{"compound": "Sn3GeO8", "space_group": "Pmmm", "system": "N substituting for O (site 4 of 4), 1 in 16", "method": "r²SCAN", "lattice constant a [Å]": 3.142, "lattice constant b [Å]": 6.609, "lattice constant c [Å]": 6.699, "mean distance from the doped site to its 3 nearest neighbours [Å]": 2.070, "change in volume per atom [%]": 1.039}
{"compound": "C40 chromium disilicide", "space_group": "P6222", "system": "silicon-site manganese (Mn_Si), 1 of 18 replaced", "method": "GGA-PBEsol", "remark": "doubtful: the moment doesn't fit the electron count, so bands are partly filled on this k-mesh", "net spin moment of the cell [μB]": 3.295, "largest spin moment on one atom [μB]": 2.748}
{"compound": "Rb2HfClBr5", "space_group": "I4mm", "system": "S substituting for Br (5-fold site), 1 in 20", "method": "GGA-PBEsol", "calculated gap between filled and empty levels [eV]": 0.848}
{"compound": "triclinic AlIn3O16W4", "space_group": "P-1", "method": "r²SCAN", "energy of formation [eV/atom]": -2.14}